{"formula": "chalcopyrite copper aluminum telluride", "case": "substitutional Cd impurity at the Cu site, 1/8 substitution", "xc": "PET-OMat-S (machine-learned potential)", "ΔE_sub [eV]": 0.2}